Simulation summary

A Sb-for-Te substitution in PuNTe (space group P4/nmm, no. 129) (25% Sb) was studied in rMS-RPBEl, where its DOS within ~0.4 eV of E_F equals 1.644 states/eV per atom, its near-E_F spin polarization equals 83.53 %, its net spin magnetisation per cell equals 16.36 μB and its largest local spin magnetic moment μ_spin equals 4.419 μB.
Within DFT (PBEsol), a (110) film of CrRh4 (about 13 Å thick ({210} on the underlying cubic axes)) is found to have an electron work function of 4.7 eV.
A Nb-for-Cd substitution in CdTe (12.5% Nb) was studied in PBEsol+DMFT, where its max. long-lived d moment (PM state) equals 2.492 μB and its max. instantaneous d moment equals 2.803 μB.
BaCuGa2 (space group Cmcm) was studied in HSE06 hybrid DFT, where its DOS within ~0.2 eV of E_F equals 0.390 states/eV per atom.
Within HSE06 hybrid DFT, a (100) slab of Al3PAs2 (space group C2, no. 5) (5.9 Å film) is found to have a CBM depth below vacuum of 4.9 eV.
Within r²SCAN+rVV10, P substituting for As in Pt5ZnAs (space group P4/mmm) (1 in 4) is found to have a substitution energy of -0.7 eV.
Within AM05, an Au-for-Rh substitution in Zr6RhSn (space group Pm-3, no. 200) (1 in 4) (remark: doubtful: it includes the strain energy of another functional's geometry) is found to have a substitution energy of -0.5 eV.
Within r²SCAN+D3(BJ), a 2D sheet of NbMo2SSe5 (space group Cm, no. 8) (1 layer) is found to have an energy of cleavage of 0.5 J m-2.
Zn2HfGeO6 (space group R3, no. 146) was studied in r2SCAN meta-GGA, where its electron effective mass m* equals 0.34 m0.
A (010) slab of ordered Cd0.5Zn0.5Se0.5Te0.5 (space group Cc, no. 9) (17.2 Å film) was studied in r2SCAN meta-GGA, where its surface formation energy equals 0.3 J m-2.
A Cd-for-In substitution in InAl5PAs5 (space group P3m1, no. 156) (1 in 4) was studied in HSE06 hybrid DFT (remark: doubtful: it includes the strain energy of another functional's geometry), where its substitution energy equals 0.9 eV.
A (010) slab of In3Al2NP4 (space group Cm, no. 8) (3.9 Å film) was studied in HSE12+SOC, where its calculated VBM–CBM gap equals 3.2 eV.